Calculated properties

HSE06 hybrid DFT gives interstitial H near the interface of amorphous Al2O3 on amorphous SiO2 (3.5 Å into the amorphous SiO2 from interface 2, bonded to 1 O at charge +1, bonded to 2 Al at charge -1) (remark: one site in one model; a metastable level; not converged with the cell's size; its depth differs with its charge; this method missed its lab check) a +1/0 trap level above the valence band edge of amorphous Al2O3 of 5.11 eV, a depth of the (+1/0) defect level below the conduction band edge of amorphous Al2O3 of 0.33 eV, a +1/0 trap level above the valence band edge of amorphous SiO2 of 5.60 eV and a depth of the (+1/0) defect level below the conduction band edge of amorphous SiO2 of 1.88 eV.